Calculated properties

scalar-relativistic r2SCAN gives an isolated neutral Tc–Re atom pair (lowest-energy spin-unrestricted solution found) a net number of unpaired electrons at 1.1 Å of 2, a net number of unpaired electrons at 1.2 Å of 2, a net number of unpaired electrons at 1.3 Å of 2, a net number of unpaired electrons at 1.4 Å of 2, a net number of unpaired electrons at 1.5 Å of 2 and a net number of unpaired electrons at 1.6 Å of 2.

scalar-relativistic MP2 predicts that an isolated neutral Os–Hg atom pair (lowest-energy spin-unrestricted solution found) (remark: unlike r2SCAN's) has a net number of unpaired electrons at 1.6 Å of 0.00.